## PtSSe (Pm, #6), 2D sheet, number of layers: 1
HSE06+D3 results
electron affinity: 4.2 eV